First-principles data

rock-salt magnesium oxide, nitrogen–fluorine complex (NO–FO), charge state 0 by r²SCAN → 2-atom average of the Mg net atomic charge (Bader) at 1.5 Å from the defect center 1.65 e, 4-atom average of the Mg net atomic charge (Bader) at 2.6 Å from the defect center 1.67 e, 2-atom average of the Mg net atomic charge (Bader) at 3.3 Å from the defect center 1.66 e, 2-atom average of the Mg net atomic charge (Bader) at 3.4 Å from the defect center 1.67 e, 3-atom average of the O net atomic charge (Bader) at 3.9 Å from the defect center -1.67 e, q_Bader(O) for one atom 4.4 Å from the defect center -1.67 e
beta-Ga2O3 (C2/m), Mg on Ga's site next to S on O's site, charge +1, on the Ga site with 6 O at 1.94 to 2.07 Å and the O site with 3 Ga at 1.84 to 1.94 Å, atom: Mg with 5 O at 1.97 to 2.11 Å and 1 S at 2.68 Å, part of the defect by r²SCAN → ground-state Bader charge of Mg 1.68 e